Calculated properties

PBEsol on HSE06 geometries gives an oxygen self-interstitial complexed with gallium-site aluminum (O_i–Al_Ga) in monoclinic InGaZnO4 [P2/m] (Ga and Zn ordered in rows, charge +1, spin 1/2, about Cs symmetry, nucleus: Ga with 5 O at 1.89 to 2.06 Å, 4.28 Å from the atom with the most spin) (remark: the isotropic part lacks core polarization) an isotropic hyperfine parameter a(⁶⁹Ga) of -3.51 MHz and a ⁶⁹Ga anisotropic hyperfine parameter b (A∥ = a + 2b) of 0.13 MHz.
DFT-HSE06 gives a nitrogen vacancy defect complexed with gallium-site magnesium (Vac_N–Mg_Ga) in wurtzite GaN (charge +1, spin 1/2, about Cs symmetry, nucleus: Ga with 3 N at 1.89 to 1.90 Å, with the most spin, mean of 2 alike) (remark: this charge is never the stable one; the isotropic part lacks core polarization) an isotropic hyperfine parameter a(⁶⁹Ga) of 92.5 MHz and a ⁶⁹Ga anisotropic hyperfine parameter b (A∥ = a + 2b) of 32.0 MHz.
PBEsol on HSE06 geometries gives a hydrogen interstitial complexed with an arsenic vacancy defect (H_i–Vac_As) in zincblende GaAs (charge +1, spin 1/2, about Cs symmetry, nucleus: Ga with 3 As at 2.46 to 2.48 Å and 1 H at 2.79 Å, with the most spin) (remark: this charge is never the stable one; the isotropic part lacks core polarization) an isotropic hyperfine parameter a(⁶⁹Ga) of 1153 MHz and a ⁶⁹Ga anisotropic hyperfine parameter b (A∥ = a + 2b) of 54.1 MHz.
r²SCAN on HSE06 geometries predicts that gallium-site cobalt (Co_Ga) in β-Ga2O3 (charge -1, spin 3/2, on the Ga site with 6 O at a mean 2.00 Å, about Cs symmetry, nucleus: Ga with 4 O at 1.84 Å, 3.26 Å from the atom with the most spin) (remark: the isotropic part lacks core polarization; in a test radical the isotropic part was over 25% off the all-electron value) has an isotropic hyperfine parameter a(⁶⁹Ga) of 3.62 MHz and a ⁶⁹Ga anisotropic hyperfine parameter b (A∥ = a + 2b) of 0.45 MHz.